{"formula": "TiLuO3Br", "sg": "C2/m", "xc": "HSE", "theoretical band gap [eV]": 4.23}